G0W0@r2SCAN run on tetragonal (NH₄)₂(Br₂)Br₂ in No. 139 finished: offset of the lowest direct bandgap above the fundamental bandgap in one-shot GW before excitonic corrections = 0.00 eV
G0W0@r2SCAN run on Na2ZrBr6 in P21/c finished: offset of the lowest direct bandgap above the fundamental bandgap in one-shot GW before excitonic corrections = 0.03 eV
G0W0@r2SCAN run on tetragonal Cs₂CaCl₄ in No. 139 finished: offset of the lowest direct bandgap above the fundamental bandgap in one-shot GW before excitonic corrections = 0.10 eV
G0W0@r2SCAN run on triclinic AgAl₃S₅ in No. 1 finished: offset of the lowest direct bandgap above the fundamental bandgap in one-shot GW before excitonic corrections = 0.12 eV
G0W0@r2SCAN run on monoclinic YH₂Cl in No. 11 finished: offset of the lowest direct bandgap above the fundamental bandgap in one-shot GW before excitonic corrections = 0.03 eV
G0W0@r2SCAN run on cubic Li₃TaSe₄ in No. 215 finished: offset of the lowest direct bandgap above the fundamental bandgap in one-shot GW before excitonic corrections = 0.32 eV
G0W0@r2SCAN run on cubic Ag₃VS₄ in No. 215 finished: offset of the lowest direct bandgap above the fundamental bandgap in one-shot GW before excitonic corrections = 0.19 eV
G0W0@r2SCAN run on LiBaP in P-6m2 finished: offset of the lowest direct bandgap above the fundamental bandgap in one-shot GW before excitonic corrections = 0.00 eV
G0W0@r2SCAN run on monoclinic Cs₃PO₃Se in No. 11 finished: offset of the lowest direct bandgap above the fundamental bandgap in one-shot GW before excitonic corrections = 0.00 eV
G0W0@r2SCAN run on orthorhombic CsK₂BO₃ in No. 59 finished: offset of the lowest direct bandgap above the fundamental bandgap in one-shot GW before excitonic corrections = 0.14 eV
G0W0@r2SCAN run on double perovskite Ba₂CaMoO₆ finished: offset of the lowest direct bandgap above the fundamental bandgap in one-shot GW before excitonic corrections = 0.06 eV
G0W0@r2SCAN run on rock-salt BaSe finished: offset of the lowest direct bandgap above the fundamental bandgap in one-shot GW before excitonic corrections = 0.22 eV
G0W0@r2SCAN run on triclinic (H₃O)K₃(HSO₄)₄ in No. 1 finished: offset of the lowest direct bandgap above the fundamental bandgap in one-shot GW before excitonic corrections = 0.00 eV
G0W0@r2SCAN run on orthorhombic LuAlO₃ finished: offset of the lowest direct bandgap above the fundamental bandgap in one-shot GW before excitonic corrections = 0.00 eV
G0W0@r2SCAN run on tetragonal Cs₂SrCaBr₆ in No. 87 finished: offset of the lowest direct bandgap above the fundamental bandgap in one-shot GW before excitonic corrections = 0.02 eV
G0W0@r2SCAN run on orthorhombic LiZn₂AlS₄ in No. 31 finished: offset of the lowest direct bandgap above the fundamental bandgap in one-shot GW before excitonic corrections = 0.00 eV